When Li2Pt2B [P4/mbm, no. 127] is calculated with r2SCAN, the calculated density is 10.15 g cm⁻³, the E_hull (compound itself excluded from the hull) is -78 meV atom⁻¹, the cohesive energy is 4.77 eV/atom and the DOS at the Fermi level is 0.16 per eV per atom.

When Na4LiAuBi2 [P-6m2] is calculated with r2SCAN, the calculated density is 5.55 g cm⁻³, the E_hull (compound itself excluded from the hull) is 21 meV atom⁻¹, the cohesive energy is 2.22 eV/atom and the DOS at the Fermi level is 0.03 per eV per atom.

We ran PBEsol on ordered Ba0.25Sr0.75Cu2O4 [Cmmm, no. 65] and found that its calculated density is 4.87 g cm⁻³.

When CsZnPO4 (cesium zinc phosphate) [Pnma, no. 62] is calculated with r2SCAN, the calculated density is 4.12 g cm⁻³, the E_hull (compound itself excluded from the hull) is 15 meV atom⁻¹ and the cohesive energy is 4.72 eV/atom.

We ran HSE06+D3 on ordered In0.5Al0.5Te [I4/mcm, no. 140] and found that its calculated density is 5.86 g cm⁻³.

We ran r2SCAN on NaTlO2 [R-3m, no. 166] and found that its calculated density is 8.02 g cm⁻³, its E_hull (compound itself excluded from the hull) is -151 meV atom⁻¹ and its cohesive energy is 3.42 eV/atom.

When Cs2SiAsP [C2/m, no. 12] is calculated with r2SCAN+rVV10, the calculated density is 3.96 g cm⁻³, the E_hull (compound itself excluded from the hull) is -1 meV atom⁻¹ and the cohesive energy is 3.23 eV/atom.

When SrMgBi2 [I4/mmm, no. 139] is calculated with r2SCAN, the calculated density is 6.84 g cm⁻³, the E_hull (compound itself excluded from the hull) is 18 meV atom⁻¹, the cohesive energy is 2.74 eV/atom and the DOS at the Fermi level is 0.21 per eV per atom.

When Li2ZrF6 (lithium hexafluorozirconate) [C2/c, no. 15] is calculated with r2SCAN, the calculated density is 3.78 g cm⁻³, the E_hull (compound itself excluded from the hull) is -12 meV atom⁻¹ and the cohesive energy is 5.26 eV/atom.

When ZrCu4Ag [F-43m, no. 216] is calculated with r2SCAN, the calculated density is 9.03 g cm⁻³, the E_hull (compound itself excluded from the hull) is -29 meV atom⁻¹, the cohesive energy is 4.18 eV/atom and the DOS at the Fermi level is 0.61 per eV per atom.

We ran r2SCAN+rVV10 on Cs2PdBr4Cl2 [I4/mmm, no. 139] and found that its calculated density is 4.47 g cm⁻³, its E_hull (compound itself excluded from the hull) is 3 meV atom⁻¹ and its cohesive energy is 2.92 eV/atom.

We ran r2SCAN on Li5S2Br [P3m1, no. 156] and found that its calculated density is 2.07 g cm⁻³, its E_hull (compound itself excluded from the hull) is 35 meV atom⁻¹ and its cohesive energy is 3.42 eV/atom.

When LiN [Immm, no. 71] is calculated with r2SCAN, the calculated density is 1.91 g cm⁻³, the E_hull (compound itself excluded from the hull) is -40 meV atom⁻¹ and the DOS at the Fermi level is 0.18 per eV per atom.

We ran r2SCAN on PrPdSb [P-6m2, no. 187] and found that its calculated density is 8.15 g cm⁻³ and its DOS at the Fermi level is 0.429 per eV per atom.

When CeHg2O2F4 [P-3m1, no. 164] is calculated with r2SCAN+rVV10, the calculated density is 8.70 g cm⁻³ and the cohesive energy is 4.02 eV/atom.

We ran r2SCAN on NaSrPd2H4 [P4/mmm] and found that its calculated density is 5.54 g cm⁻³, its E_hull (compound itself excluded from the hull) is 19 meV atom⁻¹, its cohesive energy is 3.01 eV/atom and its DOS at the Fermi level is 0.15 per eV per atom.

When MgCoAs [P4/nmm, no. 129] is calculated with r2SCAN, the calculated density is 5.71 g cm⁻³, the E_hull (compound itself excluded from the hull) is 104 meV atom⁻¹, the cohesive energy is 3.49 eV/atom and the DOS at the Fermi level is 0.43 per eV per atom.

We ran r2SCAN on SmCuZnAs2 [P3m1, no. 156] and found that its calculated density is 7.12 g cm⁻³ and its E_hull (compound itself excluded from the hull) is -2 meV atom⁻¹.

When Os3RhSi4 [Im-3m] is calculated with r2SCAN, the calculated density is 12.81 g cm⁻³, the E_hull (compound itself excluded from the hull) is 137 meV atom⁻¹, the cohesive energy is 6.42 eV/atom and the DOS at the Fermi level is 0.44 per eV per atom.

When LaNi2Ge [R-3m] is calculated with r2SCAN, the calculated density is 7.58 g cm⁻³, the cohesive energy is 4.84 eV/atom and the DOS at the Fermi level is 0.605 per eV per atom.

When NaTlO [Pnma, no. 62] is calculated with r2SCAN+rVV10, the calculated density is 7.02 g cm⁻³ and the cohesive energy is 3.21 eV/atom.

When Na2Te2 (sodium ditelluride) [Pbam, no. 55] is calculated with r2SCAN+rVV10, the calculated density is 4.43 g cm⁻³, the E_hull (compound itself excluded from the hull) is 46 meV atom⁻¹ and the cohesive energy is 2.62 eV/atom.

We ran r2SCAN+rVV10 on ordered TlIn0.5Ga0.5Te2 [I-42m, no. 121] and found that its calculated density is 7.21 g cm⁻³, its E_hull (compound itself excluded from the hull) is 3 meV atom⁻¹ and its cohesive energy is 3.01 eV/atom.

When Ba3PbO4 [R3m, no. 160] is calculated with r2SCAN+rVV10, the calculated density is 6.97 g cm⁻³, the E_hull (compound itself excluded from the hull) is -15 meV atom⁻¹ and the cohesive energy is 5.14 eV/atom.

We ran r2SCAN+rVV10 on CsBe2(BO3)F2 [R32] and found that its calculated density is 3.43 g cm⁻³, its E_hull (compound itself excluded from the hull) is -24 meV atom⁻¹ and its cohesive energy is 5.87 eV/atom.

Experiment gives PdSb2 (pyrite, Pa-3) a density of 8.625 g/cm³ (298 K). We ran PBEsol on PdSb2 (palladium diantimonide) [Fm-3m, no. 225] and found that its calculated density is 8.33 g cm⁻³ and its DOS at the Fermi level is 0.30 per eV per atom.

We ran r2SCAN on Mg2CdP2 [P-3m1, no. 164] and found that its calculated density is 3.66 g cm⁻³ and its cohesive energy is 2.77 eV/atom.

As measured, MgH2 (P42/mnm) has a cohesive energy of 2.27 eV per atom. As measured, MgH2 (tetragonal, P42/mnm) has a density of 1.45 g/cm³ (298 K). When MgH2 (magnesium hydride) [P-3m1, no. 164] is calculated with r2SCAN, the calculated density is 1.21 g cm⁻³, the E_hull (compound itself excluded from the hull) is 71 meV atom⁻¹ and the cohesive energy is 2.32 eV/atom.

We ran r2SCAN on Cs2MgF4 [I4/mmm, no. 139] and found that its calculated density is 4.72 g cm⁻³, its E_hull (compound itself excluded from the hull) is 3 meV atom⁻¹ and its cohesive energy is 4.28 eV/atom.

As measured, BiPO4 (P3121) has a density of 5.534 g/cm³ (ximengite, X-ray). When hexagonal BiPO4 [P3121] is calculated with r2SCAN, the calculated density is 5.51 g cm⁻³, the E_hull (compound itself excluded from the hull) is 10 meV atom⁻¹ and the cohesive energy is 4.92 eV/atom.

We ran r2SCAN on YAg2ScF12 [P-1, no. 2] and found that its calculated density is 4.20 g cm⁻³, its E_hull (compound itself excluded from the hull) is 36 meV atom⁻¹ and its cohesive energy is 4.26 eV/atom.

We ran r2SCAN on MoSi2-type OsAl2 and found that its calculated density is 9.79 g cm⁻³, its E_hull (compound itself excluded from the hull) is -87 meV atom⁻¹ and its cohesive energy is 5.73 eV/atom.